Computed values

* Rb2LiAs (Cmcm), (010) surface, 8.2 Å film: r2SCAN meta-GGA calculated minimum direct band gap 0.146 eV